Calculated properties

With MACE-MPA-0 (machine-learned potential), we obtain for a v$_{\mathrm{Sb}}^{×}$ center (6-fold site) in kagome potassium vanadium antimonide (27-atom cell, chemical potentials of the pure elements) a formation energy of 3.1 eV.
With GGA-PBEsol, we obtain for a V$_{\mathrm{Fr}}^{×}$ center (next to 1 Au and 5 Cl) in Fr$_4$AuCl$_3$ (space group Cmmm) (32-atom cell, chemical potentials of the pure elements) a formation energy of 4.0 eV.
Calculations on a neutral Sn vacancy (12-fold site) in ScCu5Sn2 (space group P4/mmm) (32-atom cell, from the pure elements) with PET-OMAD-S (machine-learned potential) yield a formation energy of 2.5 eV.
With r2SCAN meta-GGA, we obtain for a V$_{\mathrm{Al}}^{×}$ center (site 3 of 3) in Zr$_2$CoAl$_8$ (space group P4/mmm) (33-atom cell, chemical potentials of the pure elements) a formation energy of 2.0 eV.
Calculations on a V$_{\mathrm{Cd}}^{×}$ center (site 5 of 6) in MgCd$_6$Se$_6$Te (space group R3m) (42-atom cell, chemical potentials of the pure elements) with MACE-MPA-0 (machine-learned potential) yield a formation energy of 2.2 eV.
With r2SCAN meta-GGA, we obtain for a Hf$_{\mathrm{In}}^{×}$ center (site 3 of 3) in ScHf$_4$In$_5$ (space group P4/mmm) (40-atom cell, chemical potentials of the pure elements) a formation energy of 0.4 eV.
Calculations on a neutral O vacancy in tetragonal BiOCl (space group P4/nmm) (24-atom cell, from the pure elements) with rev-vdW-DF2 yield a formation energy of 4.1 eV.
With MACE-MPA-0 (machine-learned potential), we obtain for a neutral Zr vacancy (6-fold site) in Zr2N2O (space group C2/m) (30-atom cell, from the pure elements) a formation energy of 9.7 eV.
Calculations on a V$_{\mathrm{Ti}}^{×}$ center (next to 3 C and 2 N) in Ti$_8$C$_3$N$_4$ (space group C2/m) (30-atom cell, chemical potentials of the pure elements) with DFT-LDA (remark: doubtful: it includes the strain energy of another functional's geometry) yield a formation energy of 6.0 eV.
Calculations on a V$_{\mathrm{Rh}}^{×}$ center in NbRhCo$_2$ (space group P4/mmm) (32-atom cell, chemical potentials of the pure elements) with PET-MAD-S 1.6 (machine-learned potential) yield a formation energy of 2.9 eV.
With GGA-PBEsol, we obtain for a Rh$_{\mathrm{Pd}}^{×}$ center (site 2 of 3) in Ca$_4$RhPd$_3$ (space group P4/mmm) (32-atom cell, chemical potentials of the pure elements) a formation energy of 0.8 eV.
With PET-MAD-S 1.6 (machine-learned potential), we obtain for a Pb$_{\mathrm{i}}^{×}$ center in Zr$_5$Pb$_3$Se (space group P6$_3$/mcm) (36-atom cell, chemical potentials of the pure elements) a formation energy of 5.7 eV.
With PET-OMAD-S (machine-learned potential), we obtain for a neutral Hf vacancy (site 1 of 3) in Hf5ZrC6 (space group P-3m1) (36-atom cell, from the pure elements) a formation energy of 9.5 eV.
With r²SCAN+rVV10+SOC, we obtain for a Ge$_{\mathrm{Ni}}^{×}$ center (13-fold site) in dinickel germanide (Ni$_2$Ge) (space group P$\bar{6}$2m) (supercell size: 27 atoms, chemical potential limit: Ge-rich) a formation energy of 1.0 eV.
Calculations on a Hg$_{\mathrm{Zn}}^{×}$ center (next to 4 Te) in HgZnSeTe (space group P3m1) (32-atom cell, chemical potentials of the pure elements) with DFT-LDA yield a formation energy of 0.7 eV.
Calculations on a V$_{\mathrm{Ge}}^{×}$ center (site 3 of 3) in Sn$_2$Ge$_3$SeTe$_4$ (space group Cm) (30-atom cell, chemical potentials of the pure elements) with optPBE-vdW (remark: doubtful: it includes the strain energy of another functional's geometry) yield a formation energy of 0.3 eV.
With HSE06 hybrid DFT, we obtain for a V$_{\mathrm{Hg}}^{×}$ center (next to 4 Se) in Cd$_5$Hg$_3$Se$_6$Te$_2$ (space group P1) (32-atom cell, chemical potentials of the pure elements) (remark: doubtful: it includes the strain energy of another functional's geometry) a formation energy of 3.1 eV.
With GGA-PBEsol, we obtain for a neutral Cu-on-As antisite (next to 3 Cu) in Sr2NiCuAs2 (space group P-6m2) (24-atom cell, from the pure elements) (remark: doubtful) a formation energy of 2.8 eV.
With r2SCAN meta-GGA, we obtain for a V$_{\mathrm{Al}}^{×}$ center (5-fold site) in La$_2$Zn$_5$Al$_3$ (space group P$\bar{4}$m2) (30-atom cell, chemical potentials of the pure elements) a formation energy of 1.4 eV.
With r²SCAN+D3(BJ)-ATM, we obtain for a neutral Al interstitial in In2GaAl3Sb6 (space group P-4m2) (24-atom cell, from the pure elements) (remark: doubtful: it includes the strain energy of another functional's geometry) a formation energy of 2.4 eV.
With r2SCAN meta-GGA, we obtain for a N$_{\mathrm{i}}^{×}$ center in TiNb$_3$C$_2$N$_2$ (space group I4/mmm) (32-atom cell, chemical potentials of the pure elements) a formation energy of 3.3 eV.
With GGA-PBEsol, we obtain for a V$_{\mathrm{C}}^{×}$ center in a sheet of Ta$_3$CSe$_3$ (28-atom cell, chemical potentials of the pure elements) a formation energy of 2.5 eV.
Calculations on a V$_{\mathrm{Cd}}^{×}$ center (site 5 of 6) in Cd$_8$S$_7$Se (space group Pmm2) (32-atom cell, chemical potentials of the pure elements) with r2SCAN meta-GGA yield a formation energy of 4.2 eV.
Calculations on a Cl$_{\mathrm{i}}^{×}$ center in RbKTl$_2$Cl$_4$ (space group P2/m) (32-atom cell, chemical potentials of the pure elements) with r2SCAN meta-GGA yield a formation energy of 0.8 eV.
With HSE06 hybrid DFT, we obtain for a V$_{\mathrm{Zr}}^{×}$ center (9-fold site) in ZrRuSi (space group Cc) (36-atom cell, chemical potentials of the pure elements) (remark: doubtful: it includes the strain energy of another functional's geometry) a formation energy of 4.6 eV.
With DFT-LDA, we obtain for a V$_{\mathrm{Mo}}^{×}$ center (13-fold site) in Hf$_5$Mo$_5$Ge$_6$ (space group P321) (32-atom cell, chemical potentials of the pure elements) (remark: doubtful: it includes the strain energy of another functional's geometry) a formation energy of 1.3 eV.
With r2SCAN meta-GGA, we obtain for an Al$_{\mathrm{Mg}}^{×}$ center (site 3 of 3) in Mg$_5$In$_6$Al (space group Immm) (36-atom cell, chemical potentials of the pure elements) a formation energy of 0.7 eV.
With PBEsol+D3(BJ), we obtain for a P$_{\mathrm{i}}^{×}$ center in Ga$_3$P$_2$As (space group Pmn2$_1$) (24-atom cell, chemical potentials of the pure elements) (remark: doubtful: it includes the strain energy of another functional's geometry) a formation energy of 2.8 eV.
Calculations on a neutral O vacancy (next to 3 Ca and 3 V) in Ca2VO3 (space group C2/m) (48-atom cell, from the pure elements) with optB88-vdW (remark: doubtful: it includes the strain energy of another functional's geometry) yield a formation energy of 6.4 eV.
Calculations on a Rh$_{\mathrm{Mn}}^{×}$ center in MnRh$_5$Cu$_2$ (space group I4/mmm) (32-atom cell, chemical potentials of the pure elements) with r²SCAN+rVV10 yield a formation energy of 0.8 eV.
Calculations on a V$_{\mathrm{As}}^{×}$ center (site 1 of 3) in InGa$_6$As$_3$Sb$_4$ (space group Imm2) (28-atom cell, chemical potentials of the pure elements) with PET-MAD-S 1.6 (machine-learned potential) yield a formation energy of 3.1 eV.
With PET-OMAD-S (machine-learned potential), we obtain for a V$_{\mathrm{Sn}}^{×}$ center (next to 1 Ge and 3 Sn) in Sn$_3$Ge$_3$Si$_2$ (space group R3m) (32-atom cell, chemical potentials of the pure elements) a formation energy of 0.0 eV.